Computed values

## Sm3TaO7 in Cmcm
r2SCAN results
mh* (∥ a): 0.98 m0
hole effective mass along b: 3.1 m0
c-axis hole mass mh,c: 3.5 m0

## Cr1 F5 K1 O1 Rb2 in Fmm2
r²SCAN+U results
hole effective mass along b: 8.0 m0
mh* (∥ a): 13 m0
c-axis hole mass mh,c: 44 m0

## Al2 F2 O8 P2 Sr1 in P2_12_12_1
r2SCAN results
mh* (∥ a): 5.2 m0
c-axis hole mass mh,c: 12 m0
hole effective mass along b: 26 m0

## Ba5 F19 Fe3 in I4/m
r²SCAN+U results
c-axis hole mass mh,c: 9.9 m0

## GdMnSbO6 in P312
r²SCAN+U results
hole effective mass in the ab plane: 4.9 m0
c-axis hole mass mh,c: 2.1 m0

## Br6 Cs1 Ge1 Sc1 in P312
r²SCAN+rVV10 results
hole effective mass in the ab plane: 8.9 m0
c-axis hole mass mh,c: 42 m0

## C19H16O2 in P-1
r²SCAN+rVV10 results
effective mass of holes at 14° to the c-axis: 3.6 m0
hole effective mass at 16° from the normal to the bc plane: 9.9 m0
m*h (28° off [1−10]): 48 m0

## Ca10 In1 Nb5 O24 in P1
r2SCAN results
hole effective mass mh* at 3° from [010]: 4.5 m0
mh* (11° from c*): 21 m0

## La5Si3N9 in Cmce
r2SCAN results
mh* (∥ a): 1.2 m0
hole effective mass along b: 1.6 m0
c-axis hole mass mh,c: 2.0 m0

## La1 Na1 Ni1 O6 W1 in P2_1/m
r²SCAN+U results
c-axis hole mass mh,c: 2.4 m0
hole effective mass along b: 7.0 m0
mh* (∥ a): 14 m0

## K2Ni(H2P2O7)2·2H2O in P-1
r²SCAN+U results
m*h (15° off [011]): 6.7 m0
m*h (13° off [01−1]): 9.0 m0

## Ce1 Rb1 Se3 Sn1 in P2_1/m
r²SCAN+rVV10 results
hole effective mass along b: 22 m0

## La2 O6 Ru1 Zn1 in P2_1/m
r2SCAN results
mh* (∥ a): 3.3 m0
hole effective mass along b: 4.1 m0

## O6 Sc1 Sn1 Ta1 in P4_2nm
r2SCAN results
hole effective mass in the ab plane: 1.8 m0
c-axis hole mass mh,c: 2.1 m0

## double perovskite NiMnSc2O6
r²SCAN+U results
valence-band hole effective mass at an angle of 2° to a: 1.3 m0
hole effective mass along b: 1.6 m0
mh* (2° from c*): 41 m0

## RbLiThSe3 in Cmcm
r²SCAN+rVV10 results
mh* (∥ a): 1.4 m0
hole effective mass along b: 2.4 m0
c-axis hole mass mh,c: 2.7 m0

## Er1 I3 O9 in P2_1/c
r2SCAN results
m*h (13° off [10−1]): 6.5 m0
m*h (24° off [101]): 12 m0
hole effective mass along b: 13 m0

## Ca1 K1 P1 Se4 in P2_1/m
r²SCAN+rVV10 results
hole effective mass along b: 0.49 m0
effective mass of holes at 2° to the c-axis: 2.5 m0
hole effective mass at 2° from the normal to the bc plane: 6.9 m0

## F5 Fe6 O7 in Pm
r²SCAN+U results
mh* along [101]: 0.78 m0
hole effective mass along b: 2.3 m0
mh* along [10−1]: 13 m0

## Na1 Pm1 S2 in R-3m
r2SCAN results
hole effective mass in the ab plane: 1.9 m0
c-axis hole mass mh,c: 0.96 m0

## Cs1 Cu1 F1 I1 in P3m1
r²SCAN+rVV10 results
hole effective mass in the ab plane: 0.82 m0

## FrCmTe2 in P6_3/mmc
r²SCAN+rVV10 results
hole effective mass in the ab plane: 0.52 m0

## Hg1 P2 in P2_1/c
r2SCAN results
c-axis hole mass mh,c: 0.10 m0
effective hole mass mh along the reciprocal axis a*: 0.89 m0
hole effective mass along b: 3.3 m0

## InAlVCl6 in P-31c
r²SCAN+U+rVV10 results
hole effective mass in the ab plane: 30 m0
c-axis hole mass mh,c: 8.7 m0

## Ba3 S5 Si1 in Pnma
r²SCAN+rVV10 results
mh* (∥ a): 2.3 m0
hole effective mass along b: 5.0 m0
c-axis hole mass mh,c: 5.7 m0

## Nd2As4O9 in P-1
r2SCAN results
mh* (7° from c*): 1.0 m0
hole effective mass at 5° from the normal to the ac plane: 5.0 m0
valence-band hole effective mass at an angle of 4° to a: 5.4 m0

## Cu1 Ho1 O8 W2 in P2/c
r2SCAN results
effective mass of holes at 10° to the c-axis: 1.6 m0
hole effective mass at 10° from the normal to the bc plane: 4.1 m0
hole effective mass along b: 11 m0

## Br2 Cs2 I1 Tl1 in I4/mmm
r²SCAN+rVV10 results
hole effective mass in the ab plane: 0.39 m0

## Ag1 Cl12 Cu5 in P-1
r²SCAN+rVV10 results
m*h (6° off [110]): 0.75 m0
valence-band hole effective mass at an angle of 22° to a: 3.1 m0

## Cd2 F6 Sr1 in P-31m
r2SCAN results
hole effective mass in the ab plane: 4.2 m0
c-axis hole mass mh,c: 13 m0

## Sb2 Se3 in P2_1/m
r²SCAN+rVV10 results
mh* (7° from c*): 0.10 m0
hole effective mass along b: 0.12 m0
valence-band hole effective mass at an angle of 7° to a: 2.4 m0

## TlTaTeO6 in P312
r2SCAN results
hole effective mass in the ab plane: 1.4 m0
c-axis hole mass mh,c: 0.42 m0